Calculated properties

| compound | space group | theory | remark | result |
|---|---|---|---|---|
| Sr₂HoIrO₆ | #12 | r2SCAN | - | magnitude of the Ir spin magnetic moment with spin-orbit coupling, excluding 4f moments 0.76 μB; total spin magnetization (SOC included, 4f moments excluded) 1.75 μB per formula unit |
| MgZr₃N | #63 | r2SCAN | metallic, and in good metals electrons carry most of the heat | bulk/shear modulus ratio 1.60; longitudinal sound velocity 5.90 km/s; S-wave velocity V_S 3.45 km/s; average elastic wave velocity v_m 3.82 km/s; θ_D 429 K; amorphous limit of the lattice thermal conductivity 1.0 W/(m·K) |